Simulation summary

Sr2TiRuO6 (I4/m), -3% biaxial strain in the (110) plane by PBEsol → electronic density of states near the Fermi level (within about 0.2 eV) 0.550 states/eV per atom
L12 TaIr3 (Pm-3m) by PBE → electronic density of states near the Fermi level (within about 0.2 eV) 0.373 states/eV per atom, average Fermi velocity 5.906 10⁵ m/s
tetragonal Mn₂Co₂N (P4/mmm), biaxially strained by +2% in the (110) plane, cell otherwise fixed by WC → electronic density of states near the Fermi level (within about 0.2 eV) 1.222 states/eV per atom, near-EF spin polarization -18.59 %, max. atomic spin moment ms 1.959 μ_B
hexagonal ZrZnP (P6̄2m) by SCAN → electronic density of states near the Fermi level (within about 0.2 eV) 0.534 states/eV per atom
cubic Au₂NiAg (F4̄3m), at p = 10 GPa by PBEsol (remark: doubtful) → electronic density of states near the Fermi level (within about 0.2 eV) 0.465 states/eV per atom
niobium disulfide, two-dimensional crystal by r2SCAN → electronic density of states near the Fermi level (within about 0.2 eV) 0.945 states/eV per atom, average in-plane Young's modulus of the sheet 92.64 N/m
orthorhombic Cs₄Ge₃S₃ (Fmm2) by PBEsol (remark: doubtful) → electronic density of states near the Fermi level (within about 0.2 eV) 0.269 states/eV per atom
trigonal HfTi₂N₃ (P3̄m1) by PBEsol → electronic density of states near the Fermi level (within about 0.2 eV) 0.346 states/eV per atom, Drude ħω_p (rms average over x, y and z) 6.793 eV, free-carrier plasma energy in the ab plane 6.798 eV, ωp ∥ c 6.783 eV, mean ρ0 × λ over crystal directions 7.894 10⁻¹⁶ Ω m², in-plane ρ0 × λ (⊥ c) 7.643 10⁻¹⁶ Ω m²
rock-salt yttrium monoselenide by PW91 → electronic density of states near the Fermi level (within about 0.2 eV) 0.520 states/eV per atom, average Fermi velocity 8.123 10⁵ m/s, G_VRH 32.69 GPa, VRH Young's modulus 86.30 GPa, elastic stiffness constant C11 195.8 GPa, elastic stiffness constant C12 21.88 GPa
monoclinic Ni₂GeSi (P2₁), biaxially strained by -1.2% in the (001) plane by PBEsol → electronic density of states near the Fermi level (within about 0.2 eV) 0.370 states/eV per atom, ΔE vs. the undeformed cell 1.595 meV atom⁻¹, mean biaxial stress (tension positive) -1.689 GPa
Sr2Tl2NP (Pmmm), at 0.5 GPa by PBEsol → electronic density of states near the Fermi level (within about 0.2 eV) 0.497 states/eV per atom
trigonal InGa₂Bi₃ (P3m1), biaxially strained by +2.25% in the (101̄0) plane by PBE → electronic density of states near the Fermi level (within about 0.2 eV) 0.151 states/eV per atom, ΔE vs. the undeformed cell 5.906 meV atom⁻¹, mean biaxial stress (tension positive) 1.301 GPa